Calculated properties

When Bi16NiPtTi14O56 (C2) is calculated with r²SCAN, the net magnetic moment is 0.00 μB per atom.

We ran r²SCAN on YOs2B2 (I4/mmm) and found that its net magnetic moment is 0.00 μB per atom.